Crystal	System	Functional	Result
hydroxylated α-Al$_{2}$O$_{3}$(0001) surface (15.3 bridging OH nm⁻²)	reaction O-H* + TiCl4 → O-TiCl3* + HCl (first ligand exchange), 1.37 nm² surface cell	r2SCAN+rVV10	r(Ti-O), bond formed, in the product geometry 1.70 angstrom
SiO$_{2}$(101) (α-cristobalite, 4.9 single silanols/nm²)	reaction O-H* + TiBr4 → O-TiBr3* + HBr (first ligand exchange), 1.63 nm² supercell	r2SCAN+rVV10	length of the new titanium–oxygen bond in the reaction product 1.76 angstrom